DFT results

formula & symmetry & system & functional & formation energy [eV per atom] \\
\hline
Li$_{4}$Ba$_{3}$Cu$_{2}$S$_{6}$ & I4/mmm, #139 & - & r2SCAN & -1.61 \\
Sr$_{3}$Pr$_{4}$O$_{9}$ & R3, #146 & - & r2SCAN & -3.25 \\
Rb$_{2}$Mn$_{3}$S$_{4}$ & C222, #21 & - & PBE & -0.93 \\
LaPt$_{2}$Be & P6$_{2}$22, #180 & - & r2SCAN & -1.02 \\
Y$_{2}$MgNi$_{2}$ & P4/mbm, #127 & - & r2SCAN & -0.32 \\
LiVI$_{3}$ & R3c, #161 & - & r2SCAN+rVV10 & -1.00 \\
CaYO$_{2}$(NO$_{2}$) & Cm, #8 & - & HSE06 & -2.21 \\
Lu$_{2}$OsIr & Fm-3m, #225 & nonmagnetic calculation & PBE & -0.52 \\
BeIn2At4 & P21 & - & r2SCAN+rVV10 & -0.37 \\
Be$_{2}$MnF$_{6}$ & C2, #5 & - & r2SCAN+U & -3.27 \\
Nd$_{3}$MgRu$_{2}$ & P4/mmm, #123 & - & PBE & -0.10 \\
KPt2Si2 & I4/mmm & no spin & r2SCAN & -0.54 \\